Relaxed structures from a DFT study of Ge on Mg's site in MgZn3Se4 (P-43m)

They can include metastable forms and reference structures, such as a clean host or a free molecule. Learned potentials proposed many of the starting structures, and made any amorphous part.

A periodic cell (1 Ge, 5 Mg, 24 Se and 18 Zn atoms, charge +2), relaxed in HSE06:
48
Lattice="-5.7376 -5.7376 5.7376 -5.7376 5.7376 5.7376 -5.7376 0 -11.4751" pbc="T T T"
Zn -8.621 0.099 -8.587
Se -7.226 1.499 -7.163
Zn -8.57 -2.843 -5.819
Mg -5.756 0.008 -5.687
Zn -8.586 2.869 -5.637
Se -10.084 -4.344 -4.355
Se -7.237 -1.504 -4.276
Se -10.011 1.442 -4.277
Se -12.966 -1.445 -4.243
Zn -2.905 -0.086 -2.9
Zn -8.597 -0.019 -2.857
Zn -11.369 2.871 -2.859
Zn -11.543 -2.845 -2.835
Zn -5.729 2.843 -2.848
Se -7.227 -4.284 -1.507
Se -10.002 -1.515 -1.492
Se -4.319 -1.451 -1.463
Se -12.902 1.501 -1.506
Se -7.212 1.457 -1.465
Se -15.826 -1.361 -1.383
Se -10.02 4.299 -1.434
Zn -8.605 -2.907 -0.003
Mg -11.435 0.001 -0.034
Mg -5.778 0.002 0.03
Zn -8.603 2.856 -0.002
Se -1.385 -1.364 1.374
Se -7.188 4.3 1.432
Se -9.986 -4.283 1.499
Se -12.893 -1.455 1.457
Se -7.21 -1.515 1.488
Se -9.997 1.458 1.458
Se -4.307 1.499 1.498
Zn -5.667 -2.846 2.827
Zn -11.479 2.842 2.843
Zn -14.305 -0.09 2.893
Zn -8.612 -0.017 2.852
Zn -5.833 2.875 2.854
Se -4.244 -1.444 4.235
Se -9.973 -1.502 4.272
Se -7.197 1.445 4.268
Se -7.124 -4.346 4.35
Zn -8.623 2.871 5.624
Ge -5.737 -5.712 5.736
Mg -11.456 0.01 5.683
Mg -5.737 -0.011 5.733
Zn -8.64 -2.845 5.811
Se -9.981 1.501 7.157
Zn -8.587 0.1 8.578

A periodic cell (1 Ge, 5 Mg, 24 Se and 18 Zn atoms, charge +1, net moment 1 μB), relaxed in HSE06:
48
Lattice="-5.7376 -5.7376 5.7376 -5.7376 5.7376 5.7376 -5.7376 0 -11.4751" pbc="T T T"
Se -7.207 1.475 -7.196
Zn -8.578 -2.846 -5.776
Mg -5.74 0.004 -5.723
Zn -8.585 2.859 -5.693
Se -10.004 -4.267 -4.275
Se -7.209 -1.474 -4.274
Se -10.008 1.462 -4.275
Zn -8.601 -0.009 -2.867
Zn -2.895 -0.04 -2.895
Zn -11.427 2.863 -2.857
Zn -5.736 2.859 -2.862
Zn -11.503 -2.847 -2.845
Se -7.205 -4.27 -1.479
Se -15.742 -1.459 -1.468
Se -10.003 -1.477 -1.473
Se -4.287 -1.459 -1.467
Se -12.927 1.476 -1.478
Se -7.209 1.465 -1.469
Se -10.012 4.282 -1.459
Zn -8.605 -2.882 -0.004
Mg -11.456 0.003 -0.008
Mg -5.755 0.003 0.004
Zn -8.605 2.862 -0.003
Se -10.005 -4.271 1.473
Se -12.925 -1.459 1.462
Se -7.208 -1.478 1.468
Se -1.467 -1.458 1.461
Se -10.001 1.465 1.463
Se -4.282 1.476 1.471
Se -7.199 4.282 1.454
Zn -5.706 -2.847 2.838
Zn -14.316 -0.04 2.888
Zn -8.609 -0.009 2.861
Zn -2.887 0.043 2.885
Zn -11.474 2.859 2.855
Zn -5.781 2.863 2.85
Se -7.206 -4.267 4.269
Se -10.002 -1.473 4.269
Se -4.267 -1.461 4.261
Se -7.201 1.462 4.268
Ge -5.737 -5.729 5.735
Mg -11.471 0.005 5.718
Mg -5.736 0.002 5.735
Zn -8.624 2.86 5.684
Zn -8.632 -2.846 5.768
Se -7.205 -1.462 7.207
Se -10.001 1.476 7.189
Zn -8.584 0.042 8.582

A periodic cell (1 Ge, 5 Mg, 24 Se and 18 Zn atoms), relaxed in HSE06 with forces of up to 0.16 eV/Å left:
48
Lattice="-5.7376 -5.7376 5.7376 -5.7376 5.7376 5.7376 -5.7376 0 -11.4751" pbc="T T T"
Se -10.01 -1.453 -7.197
Se -7.181 1.456 -7.223
Mg -5.715 0.011 -5.761
Zn -8.575 -2.837 -5.744
Zn -8.576 2.85 -5.744
Se -7.173 -1.433 -4.282
Se -9.997 1.47 -4.281
Se -9.925 -4.19 -4.199
Se -12.984 4.21 -4.225
Zn -5.727 -2.856 -2.878
Zn -11.469 -2.834 -2.855
Zn -14.321 0.005 -2.885
Zn -8.593 0.008 -2.878
Zn -2.888 0.009 -2.91
Zn -11.46 2.848 -2.857
Se -7.178 -4.247 -1.452
Se -4.252 -1.46 -1.479
Se -10.006 -1.427 -1.459
Se -12.936 1.459 -1.453
Se -7.191 1.483 -1.483
Se -9.998 4.273 -1.48
Zn -8.595 -2.84 -0.013
Mg -11.47 0.014 0.019
Mg -5.725 0.013 -0.037
Zn -8.596 2.872 -0.012
Se -10.016 -4.244 1.431
Se -7.189 -1.429 1.44
Se -4.261 1.458 1.433
Se -12.942 -1.458 1.458
Se -9.999 1.484 1.463
Se -7.2 4.271 1.462
Zn -5.727 -2.834 2.841
Zn -5.733 2.848 2.838
Zn -11.465 -2.853 2.854
Zn -14.31 0.008 2.889
Zn -8.599 0.006 2.86
Zn -2.876 0.006 2.867
Se -7.274 -4.189 4.183
Se -4.211 4.209 4.209
Se -10.022 -1.434 4.264
Se -7.198 1.473 4.262
Ge -5.73 -5.705 5.729
Zn -8.62 -2.834 5.728
Mg -11.482 0.008 5.745
Mg -5.73 0.018 5.73
Zn -8.619 2.85 5.727
Se -7.183 -1.455 7.182
Se -10.017 1.457 7.208

A periodic cell (1 Ge, 5 Mg, 24 Se and 18 Zn atoms, charge -2), relaxed in HSE06:
48
Lattice="-5.7376 -5.7376 5.7376 -5.7376 5.7376 5.7376 -5.7376 0 -11.4751" pbc="T T T"
Zn -8.577 -0.013 -8.542
Se -10.042 -1.434 -7.165
Se -7.203 1.488 -7.172
Zn -8.71 -2.898 -5.674
Mg -5.725 0.065 -5.677
Zn -8.635 2.875 -5.712
Se -10.089 -4.297 -4.273
Se -7.243 -1.449 -4.305
Se -12.974 -1.432 -4.218
Se -10.038 1.455 -4.24
Se -13.073 4.027 -3.981
Zn -11.454 -2.882 -2.886
Zn -5.857 -2.926 -2.905
Zn -8.615 -0.013 -2.861
Zn -11.464 2.779 -2.714
Zn -2.307 -0.483 -2.33
Se -4.433 -1.529 -1.543
Se -10.049 -1.429 -1.454
Se -7.223 1.499 -1.5
Se -7.273 -4.283 -1.429
Se -13.012 1.404 -1.371
Se -10.035 4.277 -1.398
Mg -5.742 0.012 -0.088
Zn -8.695 -2.873 0.042
Mg -11.535 -0.05 0.047
Zn -8.632 2.848 0.011
Se -4.146 1.365 1.338
Se -7.211 -1.406 1.383
Se -7.121 4.17 1.405
Se -9.978 -4.297 1.509
Se -13.017 -1.46 1.523
Se -10.057 1.445 1.462
Zn -5.628 -2.819 2.735
Zn -5.619 2.719 2.731
Zn -11.441 -2.885 2.802
Zn -8.636 -0.043 2.845
Zn -14.449 0.06 2.876
Se -7.36 -3.943 3.993
Se -7.141 1.397 4.17
Se -4.286 4.154 4.207
Se -10.095 -1.4 4.279
Zn -8 3.449 5.193
Ge -6.255 5.461 5.43
Zn -8.589 -2.771 5.7
Mg -5.783 -0.003 5.774
Mg -11.481 0.09 5.806
Se -9.936 1.521 7.132
Zn -8.731 0.048 8.61

A periodic cell (1 Ge, 5 Mg, 24 Se and 18 Zn atoms, charge -4), relaxed in HSE06:
48
Lattice="-5.7376 -5.7376 5.7376 -5.7376 5.7376 5.7376 -5.7376 0 -11.4751" pbc="T T T"
Zn -8.532 -0.127 -8.656
Se -9.966 -1.441 -7.169
Se -7.214 1.423 -7.21
Se -9.975 4.19 -7.14
Zn -9.647 -3.798 -6.217
Mg -5.804 -0.024 -5.683
Zn -8.618 2.801 -5.737
Se -12.818 -1.509 -4.262
Se -7.266 -1.499 -4.272
Se -12.811 4.237 -4.273
Se -10.036 1.453 -4.22
Se -10.054 -4.433 -3.952
Zn -5.734 -2.694 -2.851
Zn -14.324 -0.203 -2.866
Zn -8.519 0.012 -2.884
Zn -11.39 -2.853 -2.762
Zn -11.562 2.83 -2.796
Zn -2.121 -0.218 -2.309
Se -7.162 1.593 -1.544
Se -7.186 -4.104 -1.376
Se -4.136 -1.433 -1.428
Se -10.046 -1.296 -1.429
Se -13.092 1.404 -1.432
Se -10.021 4.242 -1.402
Mg -5.66 0.13 -0.126
Zn -8.586 2.869 0.015
Zn -8.669 -2.704 0.064
Mg -11.559 0.083 0.065
Se -10.099 -4.201 1.323
Se -7.192 -1.214 1.285
Se -4.153 1.421 1.449
Se -13.02 -1.426 1.459
Se -10.06 1.574 1.473
Se -7.106 4.222 1.461
Zn -11.399 -2.75 2.751
Zn -8.639 0.012 2.799
Zn -5.597 2.828 2.874
Zn -14.247 0.026 3.033
Zn -5.502 -3.309 3.265
Se -7.874 -3.439 3.545
Se -10.152 -1.263 4.192
Se -7.194 1.477 4.243
Ge -6.254 -5.098 5.071
Mg -5.727 0.002 5.698
Mg -11.511 0.087 5.742
Zn -8.523 2.878 5.828
Zn -7.835 -3.525 6.044
Se -9.918 1.381 7.214

A periodic cell (1 Ge, 5 Mg, 24 Se and 18 Zn atoms, charge -3, net moment 1 μB), relaxed in HSE06:
48
Lattice="-5.7376 -5.7376 5.7376 -5.7376 5.7376 5.7376 -5.7376 0 -11.4751" pbc="T T T"
Zn -8.494 -0.109 -8.649
Se -9.968 -1.391 -7.184
Se -7.229 1.462 -7.197
Se -10.005 4.241 -7.151
Zn -9.476 -3.654 -6.218
Mg -11.459 0.027 -5.748
Mg -5.825 -0.006 -5.669
Zn -8.631 2.846 -5.713
Se -12.828 -1.542 -4.295
Se -7.277 -1.503 -4.273
Se -12.804 4.238 -4.268
Se -10.026 1.469 -4.209
Se -10.115 -4.438 -4.036
Zn -5.758 -2.728 -2.865
Zn -8.513 0.017 -2.876
Zn -11.399 -2.853 -2.764
Zn -11.538 2.851 -2.79
Zn -2.298 -0.223 -2.37
Se -13.049 1.378 -1.466
Se -7.172 1.598 -1.517
Se -7.222 -4.137 -1.4
Se -4.167 -1.469 -1.392
Se -10.038 -1.316 -1.44
Se -10.032 4.26 -1.379
Mg -5.7 0.109 -0.105
Zn -8.597 2.875 0.039
Zn -8.673 -2.72 0.064
Mg -11.537 0.066 0.067
Se -7.185 -1.267 1.323
Se -10.101 -4.205 1.35
Se -13.007 -1.418 1.481
Se -4.163 1.401 1.453
Se -10.05 1.552 1.491
Se -7.102 4.237 1.489
Zn -11.391 -2.749 2.79
Zn -8.631 -0.008 2.813
Zn -5.603 2.823 2.882
Zn -14.309 0.015 3.004
Zn -5.429 -3.292 3.267
Se -7.83 -3.555 3.517
Se -7.186 1.472 4.245
Se -10.073 -1.332 4.254
Ge -6.085 -5.077 5.088
Mg -11.511 0.071 5.709
Zn -8.504 2.861 5.844
Zn -8.015 -3.433 5.938
Se -9.921 1.372 7.19
Zn -8.584 -0.198 8.573

A periodic cell (1 Ge, 5 Mg, 24 Se and 18 Zn atoms, charge -1, net moment 1 μB), relaxed in HSE06:
48
Lattice="-5.7376 -5.7376 5.7376 -5.7376 5.7376 5.7376 -5.7376 0 -11.4751" pbc="T T T"
Zn -8.607 0.031 -8.538
Se -10.004 -1.453 -7.161
Se -7.16 1.473 -7.185
Zn -8.7 -2.951 -5.652
Mg -11.481 0.004 -5.727
Mg -5.741 -0.023 -5.732
Zn -8.556 2.855 -5.698
Se -10.159 -4.41 -4.392
Se -7.225 -1.48 -4.285
Se -12.917 -1.448 -4.25
Se -10.007 1.464 -4.251
Se -13.014 4.137 -4.022
Zn -11.406 -2.939 -2.938
Zn -5.761 -2.867 -2.87
Zn -14.322 0.039 -2.877
Zn -8.605 -0.016 -2.866
Zn -2.816 0.013 -2.837
Zn -11.433 2.812 -2.746
Se -7.23 -4.27 -1.476
Se -15.607 -1.551 -1.527
Se -10.03 -1.467 -1.474
Se -4.273 -1.471 -1.491
Se -7.201 1.474 -1.478
Se -12.953 1.437 -1.389
Se -9.972 4.284 -1.44
Zn -8.622 -2.863 -0.01
Mg -11.477 -0.035 0.03
Mg -5.716 0.013 -0.043
Zn -8.586 2.874 0.015
Se -7.203 -1.419 1.405
Se -4.24 1.445 1.431
Se -10.018 -4.279 1.453
Se -12.95 -1.454 1.512
Se -10.01 1.469 1.469
Se -7.176 4.267 1.465
Zn -5.679 -2.782 2.808
Zn -14.432 0.081 2.802
Zn -11.46 -2.864 2.864
Zn -8.598 -0.007 2.866
Zn -5.688 2.864 2.864
Se -7.29 -4.029 4.133
Se -10.046 -1.417 4.278
Se -7.183 1.458 4.252
Ge -6.362 5.183 5.2
Mg -11.5 0.04 5.745
Zn -8.522 2.935 5.715
Zn -8.614 -2.792 5.755
Se -9.994 1.487 7.175

A periodic cell (1 Ge, 5 Mg, 24 Se and 18 Zn atoms, charge +2), relaxed in DD-RSH-CAM:
48
Lattice="-5.7376 -5.7376 5.7376 -5.7376 5.7376 5.7376 -5.7376 0 -11.4751" pbc="T T T"
Zn -8.62 0.097 -8.587
Se -7.219 1.49 -7.159
Zn -8.57 -2.845 -5.817
Mg -5.757 0.009 -5.686
Zn -8.586 2.867 -5.64
Se -10.09 -4.353 -4.361
Se -7.231 -1.498 -4.281
Se -12.959 -1.442 -4.251
Se -10.018 1.436 -4.284
Zn -2.905 -0.083 -2.9
Zn -8.597 -0.016 -2.857
Zn -11.372 2.87 -2.859
Zn -11.541 -2.847 -2.835
Zn -5.731 2.845 -2.849
Se -7.219 -4.288 -1.5
Se -10.007 -1.508 -1.486
Se -4.324 -1.443 -1.454
Se -12.897 1.491 -1.499
Se -7.206 1.453 -1.458
Se -15.836 -1.353 -1.373
Se -10.029 4.307 -1.429
Zn -8.605 -2.906 -0.003
Mg -11.433 0.001 -0.034
Mg -5.78 0.002 0.031
Zn -8.603 2.859 -0.002
Se -12.888 -1.448 1.448
Se -1.375 -1.358 1.365
Se -7.18 4.309 1.426
Se -9.994 -4.287 1.493
Se -7.205 -1.508 1.482
Se -10.003 1.453 1.452
Se -4.312 1.489 1.491
Zn -5.669 -2.848 2.827
Zn -11.478 2.844 2.844
Zn -14.305 -0.086 2.893
Zn -8.612 -0.014 2.852
Zn -5.83 2.874 2.854
Se -4.252 -1.442 4.242
Se -9.979 -1.495 4.277
Se -7.189 1.439 4.275
Se -7.118 -4.355 4.356
Zn -8.624 2.869 5.627
Ge -5.737 -5.707 5.736
Mg -11.455 0.011 5.681
Mg -5.737 -0.013 5.733
Zn -8.641 -2.847 5.809
Se -9.989 1.492 7.152
Zn -8.588 0.098 8.578

A periodic cell (1 Ge, 5 Mg, 24 Se and 18 Zn atoms, charge +1, net moment 1 μB), relaxed in DD-RSH-CAM:
48
Lattice="-5.7376 -5.7376 5.7376 -5.7376 5.7376 5.7376 -5.7376 0 -11.4751" pbc="T T T"
Se -7.204 1.471 -7.184
Zn -8.58 -2.852 -5.777
Mg -5.741 0.003 -5.72
Zn -8.589 2.862 -5.689
Se -10.006 -4.268 -4.273
Se -7.207 -1.47 -4.28
Se -10.012 1.449 -4.28
Zn -8.599 -0.011 -2.865
Zn -2.896 -0.043 -2.891
Zn -11.421 2.867 -2.861
Zn -5.733 2.858 -2.861
Zn -11.506 -2.847 -2.846
Se -7.203 -4.277 -1.474
Se -15.743 -1.459 -1.467
Se -10.009 -1.473 -1.47
Se -4.3 -1.454 -1.461
Se -12.914 1.473 -1.476
Se -7.202 1.461 -1.465
Se -10.015 4.289 -1.447
Zn -8.605 -2.881 -0.004
Mg -11.453 0.004 -0.009
Mg -5.759 0.003 0.004
Zn -8.605 2.859 -0.003
Se -7.195 4.289 1.442
Se -10.008 -4.276 1.467
Se -12.911 -1.456 1.455
Se -7.201 -1.475 1.465
Se -1.465 -1.458 1.46
Se -10.008 1.461 1.46
Se -4.295 1.472 1.468
Zn -5.702 -2.848 2.839
Zn -14.315 -0.044 2.884
Zn -8.611 -0.01 2.859
Zn -2.884 0.047 2.881
Zn -11.477 2.858 2.855
Zn -5.785 2.868 2.855
Se -7.205 -4.268 4.268
Se -10.005 -1.468 4.274
Se -4.269 -1.451 4.267
Se -7.197 1.45 4.272
Ge -5.736 -5.727 5.734
Mg -11.47 0.004 5.716
Mg -5.736 0.004 5.734
Zn -8.62 2.864 5.679
Zn -8.632 -2.851 5.768
Se -7.203 -1.452 7.2
Se -10.003 1.472 7.177
Zn -8.585 0.046 8.586

A periodic cell (1 Ge, 5 Mg, 24 Se and 18 Zn atoms), relaxed in DD-RSH-CAM:
48
Lattice="-5.7376 -5.7376 5.7376 -5.7376 5.7376 5.7376 -5.7376 0 -11.4751" pbc="T T T"
Se -10.018 -1.448 -7.189
Se -7.173 1.448 -7.219
Mg -5.714 0.01 -5.761
Zn -8.572 -2.834 -5.744
Zn -8.572 2.846 -5.743
Se -7.165 -1.426 -4.288
Se -10.003 1.464 -4.287
Se -9.924 -4.187 -4.197
Se -12.986 4.207 -4.223
Zn -5.727 -2.856 -2.878
Zn -11.469 -2.83 -2.851
Zn -14.317 0.007 -2.888
Zn -8.593 0.01 -2.878
Zn -2.891 0.01 -2.913
Zn -11.459 2.845 -2.853
Se -4.258 -1.455 -1.474
Se -10.011 -1.419 -1.45
Se -7.185 1.478 -1.478
Se -10.003 4.279 -1.473
Se -7.171 -4.252 -1.445
Se -12.93 1.451 -1.445
Zn -8.595 -2.841 -0.013
Mg -11.47 0.013 0.021
Mg -5.726 0.013 -0.038
Zn -8.596 2.87 -0.012
Se -10.022 -4.249 1.423
Se -7.184 -1.422 1.431
Se -4.266 1.451 1.425
Se -12.936 -1.453 1.453
Se -10.004 1.478 1.458
Se -7.195 4.276 1.456
Zn -5.726 -2.831 2.837
Zn -5.734 2.845 2.834
Zn -11.464 -2.854 2.854
Zn -14.307 0.009 2.892
Zn -8.599 0.007 2.86
Zn -2.879 0.008 2.87
Se -7.276 -4.187 4.182
Se -4.209 4.206 4.207
Se -10.031 -1.427 4.269
Se -7.192 1.466 4.268
Ge -5.73 -5.704 5.728
Zn -8.624 -2.831 5.728
Mg -11.483 0.008 5.745
Mg -5.73 0.019 5.73
Zn -8.623 2.847 5.726
Se -7.175 -1.45 7.175
Se -10.025 1.449 7.203

A periodic cell (1 Ge, 5 Mg, 24 Se and 18 Zn atoms, charge -1, net moment 1 μB), relaxed in DD-RSH-CAM:
48
Lattice="-5.7376 -5.7376 5.7376 -5.7376 5.7376 5.7376 -5.7376 0 -11.4751" pbc="T T T"
Zn -8.608 0.037 -8.537
Se -10.006 -1.446 -7.153
Se -7.151 1.471 -7.177
Zn -8.702 -2.953 -5.651
Mg -11.481 0.002 -5.725
Mg -5.74 -0.024 -5.731
Zn -8.554 2.856 -5.694
Se -10.173 -4.422 -4.406
Se -7.22 -1.475 -4.292
Se -12.91 -1.441 -4.251
Se -10.013 1.458 -4.258
Se -13.011 4.138 -4.021
Zn -11.405 -2.941 -2.94
Zn -5.763 -2.87 -2.872
Zn -14.321 0.047 -2.877
Zn -8.605 -0.016 -2.866
Zn -2.816 0.011 -2.836
Zn -11.429 2.81 -2.743
Se -7.227 -4.277 -1.472
Se -15.606 -1.545 -1.523
Se -10.037 -1.463 -1.468
Se -4.285 -1.465 -1.486
Se -7.197 1.469 -1.474
Se -12.945 1.433 -1.38
Se -9.973 4.292 -1.433
Zn -8.623 -2.866 -0.009
Mg -11.478 -0.037 0.031
Mg -5.718 0.015 -0.044
Zn -8.585 2.873 0.016
Se -10.021 -4.289 1.45
Se -7.198 -1.414 1.397
Se -4.248 1.44 1.426
Se -12.942 -1.447 1.511
Se -10.015 1.461 1.463
Se -7.169 4.274 1.457
Zn -5.674 -2.778 2.804
Zn -14.436 0.084 2.798
Zn -11.457 -2.867 2.865
Zn -8.598 -0.008 2.867
Zn -5.692 2.865 2.866
Se -7.284 -4.028 4.136
Se -10.053 -1.411 4.284
Se -7.177 1.447 4.26
Ge -6.365 5.177 5.195
Mg -11.501 0.041 5.743
Zn -8.523 2.936 5.71
Zn -8.615 -2.789 5.758
Se -9.998 1.484 7.163

A periodic cell (1 Ge, 5 Mg, 24 Se and 18 Zn atoms, charge -2), relaxed in DD-RSH-CAM:
48
Lattice="-5.7376 -5.7376 5.7376 -5.7376 5.7376 5.7376 -5.7376 0 -11.4751" pbc="T T T"
Zn -8.572 -0.009 -8.538
Se -10.048 -1.421 -7.155
Se -7.195 1.491 -7.16
Zn -8.701 -2.894 -5.681
Mg -5.724 0.064 -5.676
Zn -8.639 2.881 -5.713
Se -10.069 -4.29 -4.265
Se -7.236 -1.445 -4.309
Se -12.975 -1.432 -4.216
Se -10.04 1.448 -4.247
Se -4.233 1.41 -4.22
Se -13.069 4.019 -3.975
Zn -11.451 -2.88 -2.883
Zn -5.858 -2.932 -2.913
Zn -8.615 -0.02 -2.859
Zn -11.458 2.768 -2.71
Zn -2.346 -0.455 -2.359
Se -4.449 -1.523 -1.542
Se -7.226 1.491 -1.495
Se -7.269 -4.283 -1.429
Se -10.046 -1.435 -1.438
Se -13.002 1.389 -1.358
Se -10.043 4.282 -1.395
Mg -5.739 0.023 -0.092
Zn -8.633 2.853 0.01
Zn -8.687 -2.883 0.054
Mg -11.532 -0.056 0.05
Se -4.147 1.364 1.34
Se -7.203 -1.387 1.367
Se -7.117 4.182 1.398
Se -12.998 -1.469 1.519
Se -10.056 1.436 1.453
Zn -5.612 -2.796 2.712
Zn -5.63 2.725 2.742
Zn -11.432 -2.899 2.813
Zn -8.636 -0.048 2.848
Zn -14.437 0.048 2.878
Se -7.342 -3.925 3.976
Se -7.141 1.383 4.178
Se -4.299 4.175 4.213
Se -10.105 -1.396 4.286
Zn -8.052 3.412 5.22
Ge -6.283 5.456 5.424
Zn -8.588 -2.771 5.693
Mg -5.789 -0.007 5.781
Mg -11.484 0.094 5.801
Se -9.927 1.526 7.097
Zn -8.729 0.06 8.605

A periodic cell (1 Ge, 5 Mg, 24 Se and 18 Zn atoms, charge -3, net moment 1 μB), relaxed in DD-RSH-CAM with forces of up to 0.12 eV/Å left:
48
Lattice="-5.7376 -5.7376 5.7376 -5.7376 5.7376 5.7376 -5.7376 0 -11.4751" pbc="T T T"
Zn -8.485 -0.108 -8.657
Se -9.965 -1.373 -7.174
Se -7.227 1.463 -7.191
Se -10.015 4.255 -7.132
Zn -9.459 -3.625 -6.194
Mg -11.459 0.032 -5.747
Mg -5.839 -0.02 -5.678
Zn -8.631 2.849 -5.704
Se -12.822 -1.527 -4.297
Se -7.296 -1.527 -4.308
Se -12.791 4.244 -4.284
Se -10.032 1.461 -4.211
Se -10.127 -4.461 -4.032
Zn -5.767 -2.735 -2.876
Zn -8.516 0.001 -2.885
Zn -11.395 -2.853 -2.761
Zn -11.535 2.853 -2.787
Zn -2.323 -0.21 -2.39
Se -13.041 1.381 -1.456
Se -7.171 1.581 -1.521
Se -7.212 -4.144 -1.394
Se -4.188 -1.462 -1.4
Se -10.037 -1.317 -1.417
Se -10.035 4.258 -1.367
Mg -5.696 0.115 -0.11
Zn -8.597 2.862 0.043
Zn -8.663 -2.739 0.085
Mg -11.539 0.068 0.068
Se -7.151 -1.267 1.324
Se -10.103 -4.253 1.352
Se -4.174 1.4 1.45
Se -12.984 -1.421 1.485
Se -10.051 1.527 1.496
Se -7.102 4.242 1.476
Zn -11.371 -2.768 2.802
Zn -8.618 -0.025 2.831
Zn -5.603 2.831 2.883
Zn -14.303 0.009 3.011
Zn -5.442 -3.237 3.224
Se -7.845 -3.536 3.5
Se -10.068 -1.342 4.291
Se -7.177 1.47 4.25
Ge -6.084 -5.058 5.06
Mg -11.509 0.073 5.715
Zn -8.505 2.868 5.835
Zn -8.042 -3.405 5.925
Se -9.923 1.375 7.18
Zn -8.589 -0.191 8.579

A periodic cell (1 Ge, 5 Mg, 24 Se and 18 Zn atoms, charge -4), relaxed in DD-RSH-CAM with forces of up to 0.11 eV/Å left:
48
Lattice="-5.7376 -5.7376 5.7376 -5.7376 5.7376 5.7376 -5.7376 0 -11.4751" pbc="T T T"
Zn -8.507 -0.123 -8.686
Se -7.201 1.396 -7.218
Se -9.955 4.181 -7.109
Zn -9.751 -3.746 -6.344
Mg -5.83 -0.066 -5.692
Mg -11.431 0.027 -5.726
Zn -8.572 2.795 -5.723
Se -12.83 -1.457 -4.253
Se -7.266 -1.543 -4.281
Se -12.778 4.235 -4.295
Se -9.999 1.451 -4.193
Se -10.01 -4.364 -3.982
Zn -5.73 -2.752 -2.856
Zn -8.499 -0.021 -2.872
Zn -11.387 -2.848 -2.767
Zn -14.344 -0.155 -2.83
Zn -11.566 2.823 -2.786
Zn -2.055 -0.323 -2.258
Se -7.139 1.553 -1.504
Se -7.182 -4.139 -1.354
Se -4.123 -1.483 -1.432
Se -10.036 -1.289 -1.393
Se -13.092 1.442 -1.396
Se -10.019 4.222 -1.374
Mg -5.583 0.116 -0.145
Zn -8.58 2.84 0.044
Zn -8.678 -2.759 0.075
Mg -11.581 0.081 0.07
Se -10.19 -4.191 1.291
Se -7.12 -1.249 1.299
Se -4.141 1.422 1.43
Se -13.008 -1.418 1.497
Se -10.034 1.499 1.491
Se -7.077 4.197 1.457
Zn -11.39 -2.742 2.81
Zn -5.787 -2.874 2.899
Zn -8.598 -0.025 2.878
Zn -5.555 2.822 2.882
Zn -14.297 0.026 3.035
Se -8.008 -3.582 3.484
Se -4.29 -1.407 4.256
Se -10.111 -1.285 4.279
Se -7.155 1.464 4.267
Ge -6.216 -4.999 4.999
Mg -11.494 0.092 5.777
Zn -8.52 2.84 5.857
Zn -7.819 -3.503 6.028
Se -9.977 1.433 7.261

A periodic cell (6 Mg, 24 Se and 18 Zn atoms), relaxed in DD-RSH-CAM with forces of up to 0.11 eV/Å left:
48
Lattice="-5.7376 -5.7376 5.7376 -5.7376 5.7376 5.7376 -5.7376 0 -11.4751" pbc="T T T"
Se -7.215 1.502 -7.221
Zn -8.616 -2.82 -5.762
Mg -5.755 0.048 -5.756
Zn -8.628 2.922 -5.761
Se -10.032 -4.232 -4.305
Se -7.206 -1.417 -4.297
Se -10.032 1.506 -4.301
Zn -11.495 -2.824 -2.888
Zn -5.752 -2.838 -2.891
Zn -8.623 0.041 -2.892
Zn -2.883 0.018 -2.887
Zn -11.494 2.919 -2.899
Se -7.21 -4.245 -1.484
Se -10.022 -1.423 -1.484
Se -4.303 -1.422 -1.476
Se -12.944 1.499 -1.481
Se -7.217 1.504 -1.48
Se -10.036 4.322 -1.482
Zn -8.612 -2.842 -0.025
Mg -11.484 0.034 -0.026
Mg -5.757 0.043 -0.016
Zn -8.627 2.91 -0.024
Se -10.025 -4.247 1.441
Se -12.948 -1.423 1.44
Se -7.216 -1.418 1.431
Se -1.483 -1.414 1.434
Se -10.031 1.498 1.434
Se -4.296 1.502 1.439
Se -7.214 4.318 1.435
Zn -11.492 -2.839 2.849
Zn -5.744 -2.823 2.839
Zn -14.365 0.033 2.835
Zn -8.621 0.037 2.84
Zn -5.755 2.911 2.84
Zn -2.888 0.05 2.853
Se -10.037 -1.416 4.249
Se -7.21 -4.23 4.253
Se -4.291 -1.415 4.259
Se -7.213 1.503 4.25
Mg -5.76 -5.69 5.713
Zn -8.626 -2.821 5.713
Mg -11.488 0.036 5.716
Mg -5.756 0.045 5.715
Zn -8.627 2.909 5.708
Se -7.21 -1.416 7.174
Se -10.026 1.499 7.174
Zn -8.616 0.052 8.581
Se -10.036 -1.409 9.99
